Computed values

PBEsol on HSE06 geometries predicts that a C atom occupying an O lattice site (C(O)) in MgO (charge 0, spin 1, about D3d symmetry, nucleus: Mg with 5 O at 2.04 to 2.14 Å and 1 C at 2.18 Å, 2.18 Å from the atom with the most spin, mean of 6 alike) (remark: the isotropic part lacks core polarization) has a ²⁵Mg isotropic hyperfine coupling constant of -3.84 MHz and a magnesium-25 anisotropic HFCC b defined by A∥ = a_iso + 2b of -0.94 MHz.
a mean-field microkinetic model on RPBE//rev-vdW-DF2 (worse than guessing on published processes) gives thermal ALD of Ni2Si on Ni-terminated δ-Ni2Si(100) (axes b < a < c) from Ni(iPr-amd)2, then SiH2I2 (doses: 10 Pa for 2 s then 100 Pa for 10 s, with 5 s purges, iPr-amd: N,N'-diisopropylacetamidinate) (remark: this model missed its lab check; growth from the precursor alone may be false; the model has no sink for the precursor's carbon, so any that stays limits growth; some by-products' volatility is assumed; saturation is unsure, as dense layers rebuild the surface; no growth of Ni2Si; that may be false, as this functional puts deposition too far uphill) a net areal density of Ni atoms added per cycle at 100 °C of 0.00 atoms/nm², a net areal density of Si atoms added per cycle at 100 °C of 0.00 atoms/nm², a net areal density of Ni atoms added per cycle at 200 °C of 0.00 atoms/nm², a net areal density of Si atoms added per cycle at 200 °C of 0.00 atoms/nm², a net areal density of Ni atoms added per cycle at 300 °C of 0.00 atoms/nm² and a net areal density of Si atoms added per cycle at 300 °C of 0.00 atoms/nm².
r2SCAN+rVV10 predicts that the reaction Si-H + H2 → Si-H + H2 of one molecule with one Si-H bond in amorphous H12Si108 (a-Si:H, 10 at.% H) (at one representative 1.5 Å bond, attacked Si with bond lengths Si–H 1.50 Å and Si–Si 2.33, 2.35 and 2.48 Å, leaving H bonded to 1 Si) (remark: a learned potential made the glass; some cells of the glass have a lower form) has a ZPE(pre-reaction complex) − ZPE(free molecule) − ZPE(empty glass) of 0.09 eV.
ωB97M-V//r2SCAN+rVV10 predicts that the reaction [C2H3O2]* + HfCp(OMe)3 → OMe* + [C2H3O2]Hf(C5H5)(OMe)2 (HfCp(OMe)3 = (cyclopentadienyl)trimethoxohafnium) at a full inhibitor layer of acetic acid (bound by AcOH + OH* → C2H3O2* + H2O; 3.4 per nm²) on amorphous SiO2 surface bearing 4.1 OH groups per nm² (A = 1.45 nm² per cell) (remark: not checked against measurements; one patch of a glass that a learned potential made; the slab has a lower form) has a transition-state energy relative to the separated reactants of -0.23 eV, a ΔE‡ (from the adsorbed state) of 0.70 eV, an energy change of reaction from isolated reactants to adsorbed products of -1.45 eV and a reaction energy from the separated reactants to the separated products of -0.38 eV.